First-principles data

RPBE gives the (001) face of La₂MoN₃ (space group Immm) an adsorption energy of atomic hydrogen at the GGA-RPBE level of -0.19 eV, an adsorption energy of atomic chlorine at the GGA-RPBE level of -1.96 eV and a DFT-RPBE ΔΔE_ads(H − Cl) of 1.77 eV.
r2SCAN+rVV10 gives Tl₂ZnGeTe₄ (space group I4̄2m) a formation energy of -0.33 eV per atom.
DFT (r2SCAN) gives the (100) face of ThAl₁₂ (space group I4/mmm) a specific surface energy of 1.01 J/m2.
DFT (r2SCAN) gives the (112̄0) face of NiCuAl (space group P3m1) (no spin) a work function φ of 4.86 eV.
DFT (r2SCAN) predicts that La₅Ge₃ (space group P6₃/mcm) has a volume per atom of 30.7 Å^3/atom.
hybrid DFT (HSE06) predicts that ZrSi₂O₆ (space group C2/c) has a computed minimum direct energy gap of 6.01 eV, a computed band gap including spin-orbit coupling of 5.96 eV, a calculated density of 3.37 g/cc and an energy relative to the most stable decomposition products of 70 meV atom⁻¹.
DFT (r2SCAN) gives the (131) surface of Mn2Ir (space group Cmcm) (remark: on (131), O next to Mn, H to Ir) an adsorption energy ΔE_ads of H₂O dissociated into neighboring fragments, calculated with r2SCAN of -1.79 eV.
DFT (r2SCAN) predicts that the (001) face of TaMo₂Be₂ (space group P4/mbm) (slab: large) has a DFT-r2SCAN adsorption energy of atomic nitrogen of -3.08 eV, a DFT-r2SCAN adsorption energy of atomic oxygen of -2.80 eV and a r2SCAN-calculated ΔΔE_ads(N − O) of -0.283 eV.
DFT (r2SCAN) gives ZrNbTc (space group I4mm) a magnetization M of 0.00 Bohr magnetons per atom.
r2SCAN+rVV10 gives Cu₈Al₃ (space group C2/m) a magnetization M of 0.00 Bohr magnetons per atom.
r2SCAN+rVV10 gives PdBr (space group R3̄m) a magnetization M of 0.00 Bohr magnetons per atom.
hybrid DFT (HSE06) gives KY₂CuS₄ (space group Cmcm) a computed energy gap of 1.90 eV.
DFT (r2SCAN) gives the (100) face of CoAl₅ (space group I4/mcm) (no spin) a specific surface energy of 1.44 J/m2.
r2SCAN+rVV10 gives Sc₅Sb₃S (space group P6₃/mcm) a volume per atom of 21.1 Å^3/atom.
DFT (r2SCAN) gives ScHfGaGe3 (space group Amm2) a calculated density of 7.89 g/cc, an energy relative to the most stable decomposition products of 25 meV atom⁻¹, an energy of cohesion of 4.68 eV per atom and a N(E_F) of 0.37 per eV per atom.
DFT (r2SCAN) predicts that the (102) face of Ga₄SnSb₂Se (space group I4̄) has a specific surface energy of 0.52 J/m2.
r2SCAN with spin-orbit coupling predicts that CuPtPS₂ (space group Cmc2₁) has a r²SCAN band gap including spin–orbit coupling of 0.12 eV.
DFT (r2SCAN) gives Ba₂PCl (space group R3̄m) a magnetization M of 0.00 Bohr magnetons per atom.
r2SCAN+rVV10 predicts that TaWS₄ (space group Pmmn) has a formation energy of -1.05 eV per atom.
DFT (r2SCAN) predicts that the (031) face of YMnAl (space group Imma) has a work function φ of 3.49 eV.
hybrid DFT (HSE06) gives Ag₂ZnSiTe₄ (space group I4̄) a computed minimum direct energy gap of 1.56 eV and a computed band gap including spin-orbit coupling of 1.35 eV.
DFT (r2SCAN) gives the (100) face of Cu₇Ge (space group P2₁/m) a specific surface energy of 1.22 J/m2.
r2SCAN+rVV10 predicts that La₅IrPb₂ (space group Pbam) has a volume per atom of 32.2 Å^3/atom.
hybrid DFT (HSE06) predicts that Ba₄Hf₃O₁₀ (space group I4/mmm) has a formation energy of -3.37 eV per atom.